Calculated properties

orthorhombic Sr$_3$Sn$_2$O$_7$ in #63, substitutional H on the O site (site 1 of 4), 1 in 28 | r²SCAN | a-axis lattice constant: 20.50 Å | unit-cell parameter b: 5.831 Å | cell parameter along the c axis: 5.761 Å | average of the 2 shortest interatomic distances from the doping site: 2.061 Å | lattice volume change on a per-atom basis: 1.082 %
TaVSn2Se8 in P-1 | r²SCAN+D3(BJ)-ATM | calculated VBM–CBM gap: 0.00 eV
tetragonal CuBO$_2$ (110) in #122, 12.2 Å film | GGA-PBEsol | surface formation energy: 0.52 J/m2
Y2MnGa3 in P63/mmc | GGA-PBEsol | electronic DOS in a window of about ±0.4 eV centered on the Fermi energy: 0.745 states/eV per atom | electron spin polarization in an energy window around E$_F$: -22.17 % | maximum site-projected spin moment: 2.816 Bohr magnetons